DFT results

Formula  System  Method  Br-H bond length within the adsorbate [Å]
HBr adsorbed on Si-terminated Mo3Si(110) precovered with 7.4 Br per nm²  1.35 nm² cell  rev-vdW-DF2  1.45